Relaxed structures from a DFT study of these cases:
- an O vacancy with added H near the interface of SiO2 on relaxed Si0.5Ge0.5(001)
- an O vacancy near the interface of SiO2 on relaxed Si0.5Ge0.5(001)

They can include metastable forms and reference structures, such as a clean host or a free molecule. Learned potentials proposed many of the starting structures, and made any amorphous part.

A periodic cell (Ge47H5O71Si89, charge +1), relaxed in HSE06:
212
Lattice="11.1006 0 0 0 11.1006 0 0.0499 0.6202 30.3851" pbc="T T T"
O 10.46 5.532 0.149
O 10.965 0.346 0.363
O 5.383 9.181 0.427
Ge 6.663 1.144 0.526
Ge 1.706 7.314 0.509
O 3.554 10.957 0.463
Si 4.716 4.794 0.73
Si 0.971 1.466 0.795
Si 6.631 6.306 0.777
Si 9.944 10.26 0.84
Si 9.528 4.448 0.915
Si 5.866 8.306 1.728
Si 2.726 0.327 1.826
Ge 5.653 2.922 1.915
Si 2.873 5.736 1.907
Ge 0.13 8.557 1.951
Si 8.246 0.152 2.066
Ge 10.992 3.033 2.111
Si 8.216 5.645 2.345
Ge 4.256 7.181 3.248
Ge 4.15 1.587 3.296
Si 1.479 4.369 3.32
Si 7.001 9.73 3.319
Si 1.56 9.896 3.31
Ge 9.757 7.168 3.369
Ge 9.62 1.563 3.466
Si 6.958 4.151 3.555
Ge 5.553 11.171 4.648
Ge 0.063 0.116 4.703
Si 2.813 2.983 4.718
Ge 0.06 5.704 4.729
Ge 5.539 5.666 4.743
Si 2.884 8.532 4.709
Si 8.396 8.513 4.781
Si 8.351 2.909 4.932
Ge 1.465 1.547 6.103
Si 4.144 4.322 6.149
Ge 1.496 7.113 6.099
Ge 7.028 7.056 6.117
Si 4.191 9.871 6.127
Si 9.759 9.873 6.14
Ge 6.961 1.44 6.158
Si 9.764 4.332 6.16
Ge 5.58 2.934 7.508
Ge 0.072 2.957 7.517
Si 2.8 5.681 7.52
Si 8.384 5.663 7.53
Ge 0.076 8.508 7.516
Ge 5.618 8.507 7.491
Si 2.824 11.225 7.502
Si 8.38 11.191 7.531
Ge 4.174 1.528 8.913
Ge 9.747 1.527 8.888
Si 1.466 4.313 8.912
Si 7.025 4.283 8.898
Ge 4.191 7.089 8.878
Ge 9.748 7.08 8.906
Si 7.024 9.844 8.906
Si 1.487 9.864 8.914
Si 8.397 2.927 10.279
Si 2.829 2.961 10.283
Ge 0.053 5.65 10.303
Ge 5.601 5.663 10.26
Si 2.851 8.49 10.291
Si 8.364 8.484 10.273
Ge 0.069 11.226 10.294
Ge 5.62 11.216 10.294
Si 9.729 9.838 11.623
Ge 7.051 1.534 11.699
Ge 1.497 1.558 11.694
Si 4.19 4.315 11.656
Si 9.736 4.278 11.678
Ge 1.505 7.045 11.685
Ge 7.003 7.076 11.671
Si 4.219 9.844 11.675
Ge 5.624 3.008 13.039
Si 8.356 5.638 13.024
Ge 0.026 8.469 12.978
Si 2.891 11.23 13.035
Ge 0.075 2.976 13.097
Si 2.867 5.627 13.108
Ge 5.591 8.47 13.101
Si 8.403 11.161 13.053
Si 1.449 9.847 14.278
Ge 4.301 1.546 14.428
Ge 9.768 1.493 14.421
Ge 9.754 6.992 14.38
Si 1.525 4.276 14.539
Si 6.965 4.407 14.48
Ge 4.18 7.055 14.544
Si 7.074 9.782 14.457
Si 8.283 2.897 15.684
Si 2.685 8.5 15.746
Si 8.448 8.389 15.813
Ge 0.142 11.185 15.772
Ge 5.748 11.203 15.819
Si 2.871 2.835 15.895
Ge 0.172 5.794 15.885
Ge 5.634 5.761 16.059
Ge 9.937 4.046 16.946
Ge 3.785 10.243 16.888
Si 2.055 0.833 16.989
Si 10.224 9.408 16.968
Si 0.885 7.782 17.115
Si 7.122 1.541 17.177
Si 4.198 4.249 17.279
Si 7.117 7.22 17.419
H 10.703 3.127 17.909
O 8.357 0.949 18.105
H 8.95 4.779 18.127
O 3.188 5.066 18.336
H 3.977 9.865 18.349
Si 5.488 2.651 18.434
O 6.409 8.394 18.351
O 9.8 9.868 18.495
O 1.853 0.751 18.643
O 1.072 7.65 18.76
O 4.329 1.599 18.915
Si 8.422 5.987 19.059
Si 8.908 11.009 19.213
O 0.724 5.188 19.43
O 9.761 6.77 19.47
Si 2.861 1.589 19.596
O 2.155 3.027 19.614
Si 2.228 4.609 19.568
O 6.278 3.166 19.754
Si 0.257 6.7 19.785
Si 6.537 9.097 19.808
O 7.582 10.316 19.84
O 9.826 0.668 20.321
O 7.857 5.138 20.303
O 5.09 9.62 20.321
Si 6.56 4.302 20.847
O 5.324 5.324 20.872
O 7.044 7.954 20.858
O 2.752 5.107 21.002
O 3.094 1.097 21.095
O 3.803 7.46 21.072
O 0.538 7.09 21.312
Si 4.271 8.927 21.549
Si 4.004 5.935 21.554
Si 10.373 11.4 21.812
O 2.997 9.775 22.011
O 9.858 9.892 22.03
O 0.87 11.398 22.061
O 6.807 3.554 22.238
Si 2.466 11.288 22.262
Si 6.778 7.942 22.469
O 5.369 8.707 22.735
O 9.719 1.283 22.894
Si 0.435 6.865 22.91
O 6.765 6.426 22.996
O 4.06 5.807 23.156
O 10.918 5.423 23.266
O 7.934 8.681 23.258
Si 9.467 9.096 23.367
O 10.511 7.911 23.546
O 1.855 7.055 23.635
O 3.006 0.65 23.706
Si 6.456 3.069 23.747
O 5.072 2.256 23.837
O 7.571 2.014 24.222
Si 9.178 1.962 24.251
O 9.721 3.451 24.278
Si 3.108 6.344 24.358
Si 10.02 4.984 24.54
Si 7.063 5.908 24.514
Si 3.993 1.439 24.726
O 6.441 4.418 24.654
O 8.659 5.838 24.676
O 9.514 9.986 24.669
O 2.689 5.087 25.254
O 3.871 7.421 25.277
O 3.103 2.525 25.503
O 6.438 6.984 25.55
O 9.657 1.229 25.606
O 4.683 11.571 25.837
O 10.835 5.164 25.91
Si 10.068 10.801 25.905
O 0.576 10.651 26.008
Si 3.133 3.928 26.277
Si 5.12 7.596 26.296
O 5.202 9.155 26.718
O 4.568 4.22 26.949
Si 4.466 10.554 27.097
O 9.419 10.202 27.257
O 2.869 10.338 27.258
Si 1.388 10.925 27.387
O 2.12 3.866 27.502
Si 10.59 5.067 27.495
O 4.926 6.723 27.641
O 1.306 1.401 27.656
O 9.093 5.58 27.844
O 10.775 3.539 28.04
Si 5.135 5.183 28.11
O 0.57 6.051 28.2
Si 1.137 2.868 28.271
O 6.683 4.749 28.259
O 4.986 11.122 28.54
Si 10.143 9.684 28.606
O 0.599 10.168 28.578
O 10.211 8.094 28.786
Si 7.96 5.414 28.979
Si 0.175 7.037 29.423
O 4.406 5.024 29.545
H 7.449 2.283 29.682
O 7.438 6.804 29.669
O 1.547 2.82 29.824
O 9.33 10.309 29.845
O 8.57 4.45 30.148
Si 5.056 11.247 30.179
H 2.786 8.932 30.37

A periodic cell (Ge47H5O71Si89, charge -1), relaxed in HSE06:
212
Lattice="11.1006 0 0 0 11.1006 0 0.0499 0.6202 30.3851" pbc="T T T"
H 2.758 8.315 0.005
O 10.524 5.475 0.186
O 10.992 0.404 0.329
O 5.363 9.198 0.439
O 3.546 10.989 0.436
Ge 6.66 1.16 0.532
Ge 1.732 7.327 0.554
Si 4.721 4.803 0.729
Si 0.975 1.531 0.821
Si 6.627 6.324 0.787
Si 9.962 10.313 0.787
Si 9.524 4.442 0.937
Si 5.851 8.318 1.74
Si 2.726 0.351 1.814
Ge 5.648 2.933 1.922
Si 2.88 5.731 1.929
Ge 0.118 8.589 1.934
Si 8.254 0.156 2.051
Ge 10.96 3.031 2.169
Si 8.212 5.66 2.349
Ge 4.145 1.593 3.3
Si 1.467 4.375 3.34
Ge 4.254 7.182 3.266
Si 7 9.739 3.314
Si 1.55 9.917 3.301
Ge 9.753 7.187 3.367
Ge 9.597 1.547 3.498
Si 6.955 4.16 3.559
Ge 0.052 0.109 4.72
Si 2.797 2.979 4.728
Ge 0.047 5.718 4.739
Si 2.864 8.537 4.706
Ge 5.547 11.174 4.653
Ge 5.532 5.662 4.755
Si 8.381 8.515 4.786
Si 8.327 2.908 4.947
Ge 1.448 1.545 6.116
Ge 1.477 7.123 6.111
Ge 7.013 7.053 6.126
Si 4.174 9.868 6.127
Ge 6.938 1.443 6.177
Si 4.128 4.318 6.155
Si 9.744 4.335 6.167
Si 9.742 9.867 6.152
Ge 5.549 2.929 7.528
Ge 0.045 2.95 7.525
Si 2.78 5.676 7.522
Si 8.362 5.66 7.544
Ge 0.048 8.502 7.537
Ge 5.588 8.492 7.497
Si 2.803 11.215 7.511
Si 8.358 11.185 7.539
Ge 4.147 1.512 8.93
Ge 9.722 1.518 8.902
Si 1.442 4.306 8.91
Si 6.996 4.28 8.911
Ge 4.16 7.078 8.895
Ge 9.72 7.072 8.927
Si 6.999 9.825 8.903
Si 1.46 9.858 8.93
Si 2.79 2.945 10.288
Si 8.362 2.913 10.288
Ge 0.03 5.633 10.307
Ge 5.568 5.653 10.283
Si 2.808 8.47 10.31
Si 8.33 8.477 10.292
Ge 0.038 11.214 10.318
Ge 5.592 11.182 10.293
Ge 7.022 1.491 11.689
Ge 1.46 1.552 11.715
Si 4.144 4.294 11.664
Si 9.709 4.267 11.677
Ge 1.454 7.029 11.712
Ge 6.968 7.072 11.694
Si 4.187 9.817 11.684
Si 9.69 9.831 11.655
Ge 5.584 2.949 13.001
Si 8.332 5.621 13.019
Ge 11.052 8.43 13.019
Si 2.851 11.2 13.039
Ge 0.026 2.96 13.116
Si 2.815 5.603 13.124
Ge 5.545 8.457 13.136
Si 8.371 11.159 13.093
Si 1.407 9.815 14.284
Ge 4.264 1.51 14.424
Si 6.929 4.335 14.399
Ge 9.649 6.991 14.449
Ge 9.723 1.507 14.476
Si 7.049 9.763 14.494
Si 1.445 4.277 14.561
Ge 4.161 6.986 14.562
Si 8.296 2.979 15.721
Si 2.644 8.453 15.742
Ge 0.082 11.138 15.783
Ge 5.725 11.201 15.85
Si 2.804 2.792 15.857
Ge 0.041 5.729 15.93
Si 8.281 8.32 15.924
Ge 5.73 5.714 15.98
Ge 3.746 10.203 16.884
Si 2.001 0.798 16.982
Si 10.115 9.379 16.983
Si 4.214 4.215 17.116
Si 0.804 7.752 17.081
Si 7.137 1.581 17.173
Ge 9.617 4.291 17.224
Si 6.904 7.228 17.717
H 10.48 3.255 17.965
O 8.383 1.006 18.11
O 3.235 5.091 18.17
H 3.951 9.793 18.34
Si 5.429 2.632 18.373
H 5.62 6.885 18.429
O 6.903 8.803 18.42
O 9.781 9.919 18.52
O 1.819 0.764 18.648
O 1.032 7.623 18.729
O 4.332 1.482 18.801
Si 8.504 5.775 18.791
Si 8.982 11.123 19.242
O 0.801 5.129 19.326
Si 2.332 4.64 19.433
O 9.751 6.65 19.435
Si 2.898 1.58 19.537
O 2.311 3.061 19.548
Si 0.238 6.602 19.704
O 5.946 3.224 19.794
Si 6.737 9.335 19.916
O 7.892 4.95 20.088
O 7.709 10.61 20.109
O 9.994 0.765 20.295
O 5.221 9.764 20.363
Si 6.557 4.346 20.752
O 2.9 5.188 20.834
O 5.484 5.524 20.957
O 3.87 7.59 21.009
O 7.183 8.183 20.987
O 3.123 1.147 21.066
O 0.6 6.887 21.253
Si 4.07 6.063 21.47
Si 4.351 9.036 21.524
Si 10.435 11.455 21.798
O 3.039 9.84 21.983
O 9.96 9.927 22.002
O 0.914 11.489 22.126
O 6.825 3.603 22.163
Si 2.512 11.347 22.241
Si 6.844 8.153 22.564
Si 0.346 6.707 22.825
O 5.372 8.807 22.785
O 9.693 1.297 22.877
O 3.979 5.944 23.08
O 6.911 6.629 23.068
O 10.201 7.636 23.205
O 10.913 5.247 23.281
Si 9.528 9.072 23.286
O 7.925 9.005 23.397
O 3.05 0.68 23.702
Si 6.428 3.16 23.658
O 1.683 7.037 23.693
O 5.082 2.289 23.805
O 7.577 2.181 24.196
Si 9.152 1.918 24.256
Si 3.038 6.393 24.313
O 6.299 4.517 24.543
Si 7.067 5.942 24.518
O 9.904 3.29 24.558
Si 10.051 4.876 24.598
O 10.067 9.696 24.637
Si 4.027 1.47 24.714
O 8.632 5.636 24.734
O 2.725 5.096 25.212
O 3.831 7.448 25.255
O 9.395 0.95 25.52
O 3.134 2.537 25.522
O 6.436 6.986 25.595
O 4.72 11.603 25.834
O 10.873 5.253 25.931
Si 10.154 10.686 25.862
O 0.632 10.922 26.082
Si 3.164 3.96 26.258
Si 5.086 7.609 26.273
O 5.192 9.169 26.698
O 4.598 4.242 26.939
Si 4.492 10.583 27.088
O 9.507 10.013 27.183
O 2.899 10.386 27.283
O 2.161 3.924 27.501
Si 10.625 5.119 27.509
Si 1.441 11.015 27.468
O 4.873 6.751 27.633
O 1.44 1.455 27.884
O 9.128 5.623 27.872
O 10.821 3.585 28.04
Si 5.14 5.22 28.099
O 6.699 4.817 28.24
O 0.607 6.094 28.226
Si 1.197 2.966 28.34
O 5.029 11.133 28.536
Si 10.185 9.659 28.601
O 0.634 10.157 28.577
O 10.227 8.093 28.919
Si 7.974 5.457 28.985
O 4.425 5.036 29.539
Si 0.217 7.03 29.489
H 7.434 2.303 29.681
O 7.449 6.841 29.683
O 9.356 10.396 29.77
O 1.543 3.009 29.911
O 8.566 4.476 30.15
Si 5.059 11.264 30.178

A periodic cell (Ge47H5O71Si89, net moment 1 μB), relaxed in HSE06:
212
Lattice="11.1006 0 0 0 11.1006 0 0.0499 0.6202 30.3851" pbc="T T T"
O 10.43 5.549 0.135
O 10.96 0.366 0.344
O 5.374 9.183 0.424
Ge 6.653 1.157 0.526
Ge 1.688 7.317 0.49
O 3.547 10.962 0.453
Si 4.704 4.785 0.725
Si 0.968 1.477 0.803
Si 6.62 6.301 0.757
Si 9.941 10.276 0.823
Si 9.52 4.455 0.914
Si 5.859 8.303 1.721
Si 2.72 0.329 1.821
Ge 5.643 2.928 1.922
Si 2.859 5.742 1.89
Ge 0.12 8.568 1.936
Si 8.241 0.163 2.053
Ge 10.983 3.044 2.111
Si 8.201 5.653 2.335
Ge 4.24 7.188 3.233
Ge 4.136 1.594 3.293
Si 1.468 4.385 3.313
Si 6.991 9.742 3.302
Si 1.548 9.904 3.3
Ge 9.741 7.182 3.355
Ge 9.604 1.576 3.461
Si 6.946 4.165 3.554
Ge 5.543 11.181 4.638
Ge 0.049 0.129 4.691
Si 2.798 2.998 4.708
Ge 0.044 5.721 4.718
Ge 5.52 5.68 4.732
Si 2.87 8.54 4.698
Si 8.382 8.531 4.767
Si 8.337 2.923 4.929
Ge 1.445 1.566 6.089
Si 4.123 4.339 6.138
Ge 1.475 7.131 6.09
Ge 7.005 7.081 6.097
Si 4.174 9.885 6.113
Si 9.741 9.891 6.128
Ge 6.942 1.458 6.152
Si 9.746 4.353 6.152
Ge 0.054 2.975 7.507
Ge 5.557 2.954 7.499
Si 2.778 5.698 7.509
Si 8.358 5.694 7.507
Ge 0.053 8.528 7.506
Ge 5.597 8.525 7.481
Si 2.805 11.244 7.482
Si 8.362 11.21 7.521
Ge 4.146 1.547 8.899
Ge 9.725 1.55 8.879
Si 1.443 4.333 8.902
Si 6.999 4.322 8.874
Ge 4.166 7.111 8.867
Ge 9.713 7.108 8.891
Si 1.465 9.89 8.894
Si 7 9.866 8.894
Si 8.374 2.974 10.246
Si 2.804 2.977 10.275
Ge 5.572 5.687 10.253
Ge 11.114 5.671 10.277
Si 2.819 8.514 10.272
Si 8.337 8.513 10.27
Ge 5.596 11.241 10.276
Ge 0.053 11.25 10.283
Ge 7.019 1.596 11.648
Si 4.156 4.338 11.648
Ge 1.452 7.074 11.649
Si 9.704 9.879 11.615
Ge 1.466 1.587 11.694
Si 9.71 4.305 11.669
Ge 6.972 7.103 11.664
Si 4.188 9.868 11.654
Ge 5.608 3.042 13.028
Si 8.326 5.662 13.014
Ge 11.083 8.482 12.971
Si 2.865 11.252 13.023
Si 8.392 11.27 12.996
Ge 0.043 3.004 13.103
Si 2.785 5.641 13.064
Ge 5.551 8.498 13.085
Si 1.417 9.863 14.258
Si 7.065 9.884 14.345
Ge 4.274 1.579 14.41
Ge 9.717 7.002 14.39
Ge 9.721 1.565 14.453
Si 6.964 4.412 14.483
Ge 4.1 7.051 14.475
Si 1.461 4.323 14.554
Si 2.638 8.495 15.722
Si 8.406 8.511 15.7
Ge 0.11 11.208 15.743
Si 8.325 3.006 15.781
Ge 5.743 11.235 15.782
Si 2.835 2.859 15.874
Ge 0.049 5.744 15.944
Ge 5.565 5.776 15.968
Ge 3.784 10.23 16.837
Si 6.507 7.834 16.893
Si 10.2 9.417 16.932
Si 2.037 0.834 16.95
Si 0.826 7.753 17.081
Si 7.133 1.557 17.158
Si 4.217 4.238 17.247
Ge 9.779 4.182 17.295
H 10.754 3.119 17.826
O 8.351 0.934 18.098
O 3.256 5.067 18.335
H 7.626 6.174 18.346
H 4 9.857 18.302
Si 5.479 2.611 18.418
O 6.505 8.321 18.458
O 9.802 9.861 18.469
O 1.826 0.742 18.607
O 1.022 7.643 18.732
O 4.316 1.527 18.824
Si 8.727 5.474 19.04
Si 8.926 11.003 19.199
Si 2.871 1.542 19.549
O 0.851 5.178 19.501
O 2.228 3.004 19.607
Si 2.341 4.585 19.585
O 9.795 6.596 19.558
O 6.141 3.085 19.818
Si 0.292 6.668 19.798
Si 6.617 9.066 19.875
O 7.625 10.316 19.874
O 9.868 0.652 20.301
O 8.084 4.737 20.348
O 5.159 9.596 20.373
Si 6.655 4.179 20.869
O 5.545 5.351 20.929
O 3.106 1.021 21.043
O 2.953 5.024 21.003
O 7.127 7.978 20.97
O 3.915 7.417 21.114
O 0.621 7.102 21.314
Si 4.172 5.89 21.568
Si 4.34 8.898 21.591
Si 10.395 11.373 21.792
O 3.039 9.725 22.031
O 9.842 9.877 22.021
O 0.891 11.337 22.061
Si 2.494 11.239 22.236
O 6.821 3.445 22.283
Si 6.831 7.951 22.559
O 5.412 8.711 22.811
O 9.754 1.272 22.873
Si 0.503 6.874 22.905
O 6.804 6.432 23.08
O 4.151 5.758 23.177
O 10.968 5.441 23.28
O 7.984 8.668 23.384
Si 9.52 9.095 23.383
O 1.929 7.03 23.633
O 10.592 7.932 23.551
O 3.034 0.641 23.674
Si 6.504 3.017 23.803
O 5.109 2.229 23.921
Si 9.228 1.955 24.231
O 9.717 3.464 24.204
O 7.618 1.956 24.28
Si 3.173 6.303 24.348
Si 10.06 4.977 24.532
Si 7.117 5.883 24.573
Si 3.995 1.397 24.737
O 6.524 4.378 24.696
O 8.717 5.847 24.723
O 9.627 10.025 24.655
O 2.728 5.045 25.238
O 3.922 7.375 25.29
O 3.093 2.47 25.524
O 9.777 1.269 25.589
O 6.485 6.927 25.641
O 4.661 11.505 25.843
O 10.868 5.083 25.916
Si 10.152 10.835 25.901
O 0.653 10.659 26.044
Si 3.142 3.888 26.272
Si 5.146 7.551 26.333
O 5.226 9.111 26.762
O 4.577 4.168 26.954
Si 4.485 10.511 27.124
O 9.464 10.245 27.241
O 2.898 10.28 27.337
Si 1.432 10.907 27.442
O 2.123 3.859 27.496
Si 10.597 5.026 27.498
O 1.37 1.381 27.725
O 4.906 6.679 27.674
O 9.095 5.536 27.836
O 10.791 3.508 28.068
Si 5.13 5.135 28.12
O 0.558 6.037 28.197
Si 1.166 2.861 28.297
O 6.682 4.716 28.267
O 5.02 11.123 28.543
Si 10.148 9.691 28.596
O 0.61 10.155 28.612
O 10.199 8.096 28.749
Si 7.96 5.391 28.973
Si 0.156 7.039 29.404
O 4.4 4.964 29.552
H 7.424 2.291 29.672
O 7.436 6.787 29.652
O 9.327 10.314 29.831
O 1.571 2.851 29.851
O 8.568 4.438 30.152
Si 5.057 11.253 30.183
H 2.771 8.93 30.347

A periodic cell (Ge47H5O71Si89, net moment 1 μB), relaxed in HSE06:
212
Lattice="11.1006 0 0 0 11.1006 0 0.0499 0.6202 30.3851" pbc="T T T"
H 2.757 8.31 0.009
O 10.507 5.486 0.196
O 10.99 0.411 0.325
O 5.353 9.193 0.438
O 3.534 10.981 0.443
Ge 6.649 1.157 0.529
Ge 1.727 7.323 0.551
Si 4.713 4.797 0.735
Si 0.968 1.536 0.837
Si 6.622 6.317 0.785
Si 9.958 10.315 0.766
Si 9.52 4.44 0.946
Si 5.843 8.311 1.734
Si 2.716 0.345 1.818
Ge 5.64 2.926 1.923
Si 2.868 5.724 1.926
Ge 0.107 8.587 1.921
Si 8.246 0.148 2.037
Ge 10.946 3.028 2.183
Si 8.2 5.654 2.354
Ge 4.136 1.587 3.299
Si 1.458 4.371 3.341
Ge 4.242 7.175 3.259
Si 6.993 9.733 3.304
Si 1.535 9.909 3.296
Ge 9.744 7.185 3.357
Ge 9.579 1.538 3.494
Si 6.943 4.151 3.557
Ge 5.537 11.165 4.644
Ge 0.036 0.1 4.71
Si 2.787 2.971 4.723
Ge 0.034 5.714 4.732
Ge 5.514 5.652 4.744
Si 2.85 8.528 4.697
Si 8.369 8.507 4.777
Si 8.312 2.897 4.944
Ge 1.434 1.534 6.103
Si 4.114 4.31 6.148
Ge 6.998 7.04 6.107
Ge 1.465 7.116 6.103
Si 4.162 9.859 6.115
Si 9.728 9.859 6.143
Ge 6.923 1.432 6.17
Si 9.731 4.327 6.156
Ge 0.032 2.939 7.51
Ge 5.534 2.918 7.516
Si 8.341 5.648 7.527
Si 2.764 5.666 7.511
Ge 0.033 8.494 7.524
Ge 5.575 8.476 7.477
Si 2.786 11.204 7.497
Si 8.343 11.174 7.529
Ge 4.129 1.503 8.912
Ge 9.709 1.508 8.888
Si 1.426 4.294 8.895
Si 6.98 4.266 8.899
Ge 4.146 7.067 8.877
Ge 9.696 7.065 8.903
Si 1.443 9.849 8.917
Si 6.984 9.807 8.882
Si 2.772 2.933 10.273
Si 8.344 2.896 10.273
Ge 5.551 5.641 10.265
Ge 11.096 5.618 10.274
Si 2.789 8.455 10.29
Si 8.318 8.472 10.277
Ge 0.023 11.205 10.306
Ge 5.57 11.157 10.26
Si 4.128 4.282 11.644
Si 9.677 9.824 11.647
Ge 7.008 1.45 11.652
Ge 1.444 1.541 11.704
Si 9.693 4.251 11.658
Ge 1.414 7.014 11.669
Ge 6.955 7.062 11.668
Si 4.164 9.809 11.661
Ge 5.559 2.897 12.951
Si 8.324 5.619 12.992
Ge 11.048 8.426 13.001
Si 2.835 11.187 13.026
Ge 11.107 2.947 13.104
Si 2.758 5.578 13.075
Ge 5.537 8.456 13.1
Si 8.361 11.154 13.087
Si 6.95 4.257 14.318
Si 1.392 9.812 14.282
Ge 4.248 1.49 14.414
Ge 9.678 6.956 14.426
Ge 9.711 1.505 14.485
Ge 4.067 7.023 14.459
Si 7.014 9.77 14.476
Si 1.423 4.258 14.554
Si 8.289 2.982 15.742
Ge 5.469 5.488 15.687
Si 2.63 8.461 15.746
Si 2.754 2.739 15.84
Si 8.337 8.351 15.846
Ge 0.076 11.135 15.791
Ge 0.05 5.722 15.946
Ge 5.713 11.202 15.857
Ge 3.752 10.186 16.905
Si 1.994 0.768 17.007
Si 10.138 9.376 16.996
Si 4.158 4.12 17.107
Si 0.817 7.74 17.103
Si 7.14 1.57 17.181
Ge 9.605 4.315 17.242
H 5.881 6.802 17.502
Si 7.208 7.444 17.74
H 10.439 3.277 18.012
O 8.409 1.001 18.087
O 3.26 5.077 18.148
Si 5.439 2.612 18.388
H 3.964 9.764 18.358
O 9.726 9.881 18.525
O 6.808 8.805 18.582
O 1.831 0.768 18.67
O 1.079 7.627 18.745
O 4.361 1.464 18.855
Si 8.585 5.815 18.867
Si 8.993 11.135 19.243
O 0.847 5.133 19.335
Si 2.377 4.641 19.436
O 9.826 6.661 19.52
Si 2.913 1.57 19.572
O 2.36 3.064 19.56
O 5.951 3.31 19.755
Si 0.319 6.608 19.752
O 7.907 4.998 20.117
Si 6.73 9.418 20.058
O 7.706 10.69 20.127
O 10.036 0.755 20.27
O 5.224 9.852 20.494
Si 6.556 4.396 20.761
O 2.961 5.222 20.811
O 5.519 5.61 20.94
O 3.103 1.132 21.098
O 3.91 7.643 21.052
O 7.217 8.28 21.109
O 0.696 6.882 21.292
Si 4.099 6.107 21.489
Si 4.355 9.076 21.631
Si 10.421 11.462 21.798
O 9.905 9.947 22.006
O 3.022 9.844 22.069
O 6.774 3.629 22.159
O 0.892 11.479 22.156
Si 2.488 11.355 22.293
Si 6.86 8.2 22.685
O 9.664 1.337 22.829
Si 0.374 6.713 22.86
O 5.38 8.844 22.888
O 3.982 5.955 23.09
O 6.914 6.658 23.118
O 10.209 7.641 23.168
O 10.931 5.254 23.301
Si 9.56 9.083 23.315
O 7.96 9.021 23.526
O 3.025 0.711 23.738
Si 6.405 3.181 23.666
O 1.695 7.052 23.742
O 5.06 2.312 23.822
Si 9.135 1.923 24.231
O 7.565 2.203 24.17
Si 3.053 6.394 24.343
O 9.907 3.279 24.556
O 6.297 4.532 24.557
Si 10.065 4.864 24.613
Si 7.083 5.947 24.559
O 10.214 9.7 24.62
Si 4.022 1.484 24.745
O 8.647 5.629 24.746
O 2.731 5.087 25.22
O 3.86 7.435 25.281
O 9.354 0.912 25.46
O 3.13 2.536 25.569
O 6.463 6.986 25.643
Si 10.185 10.702 25.848
O 4.733 11.605 25.839
O 10.886 5.229 25.947
O 0.635 11.042 26.108
Si 3.167 3.967 26.286
Si 5.106 7.609 26.311
O 5.206 9.173 26.714
O 4.609 4.257 26.942
Si 4.495 10.585 27.093
O 9.532 10.002 27.151
O 2.9 10.381 27.263
O 2.176 3.945 27.536
Si 10.632 5.096 27.525
Si 1.46 11.043 27.488
O 4.886 6.757 27.67
O 9.132 5.598 27.879
O 1.519 1.462 27.967
O 10.838 3.561 28.051
Si 5.146 5.218 28.117
O 0.605 6.078 28.242
O 6.702 4.803 28.254
Si 1.223 2.977 28.379
O 5.017 11.139 28.543
Si 10.194 9.657 28.58
O 0.643 10.156 28.565
O 10.23 8.093 28.906
Si 7.978 5.442 28.994
O 4.421 5.02 29.549
Si 0.209 7.027 29.492
H 7.418 2.303 29.677
O 7.454 6.829 29.688
O 9.362 10.404 29.742
O 1.542 3.05 29.954
O 8.568 4.462 30.161
Si 5.048 11.262 30.183
